rhombohedral GdInSe$_{2}$ (R$\bar{3}$m)
functional: r2SCAN
net magnetic moment: 0.00 μB/atom